Task: estimate the PET-OMat-S (machine-learned potential) result for BaSr2Hg4 in #71.
Answer: atomic volume 34.6 A^3/atom

Task: estimate the r2SCAN-L result for TiCu4Cd in #216.
Answer: D(E) averaged from about 0.2 eV below to about 0.2 eV above E_F 0.393 states/eV per atom